We ran DFT (LDA) on a sheet of TaWSe4 and found that its electronic DOS in a window of about ±0.2 eV centered on the Fermi energy is 0.550 states/eV per atom.

We ran DFT-PBE on PtZnGe2 (space group Pnnm) and found that its electronic DOS in a window of about ±0.2 eV centered on the Fermi energy is 0.330 states/eV per atom.

When Ti3PdSi4 (space group Pm) (+1% biaxial strain in the (001) plane) is calculated with DFT (r2SCAN), the electronic DOS in a window of about ±0.2 eV centered on the Fermi energy is 0.598 states/eV per atom, the ΔE vs. the undeformed cell is 1.568 meV/atom and the average in-plane stress (tensile positive) is 1.868 GPa.

When Pd3Ni3GeSi2 (space group P-6) is calculated with TPSS, the electronic DOS in a window of about ±0.2 eV centered on the Fermi energy is 0.258 states/eV per atom.

We ran DFT (LDA) on CoNiSi4 (space group P4/mmm) (+1% biaxial strain in the (001) plane) and found that its electronic DOS in a window of about ±0.2 eV centered on the Fermi energy is 0.183 states/eV per atom.

We ran optB88-vdW on ordered Hf0.5Zr0.25Ti0.25N (space group P2/m) (-1% biaxial strain in the (001) plane) and found that its electronic DOS in a window of about ±0.2 eV centered on the Fermi energy is 0.389 states/eV per atom.

We ran PBEsol+D3(BJ) on CuCl2 (space group P4/mmm) (remark: doubtful) and found that its electronic DOS in a window of about ±0.2 eV centered on the Fermi energy is 0.571 states/eV per atom.

When khatyrkite (Al2Cu) is calculated with r2SCAN+D4, the electronic DOS in a window of about ±0.2 eV centered on the Fermi energy is 0.317 states/eV per atom.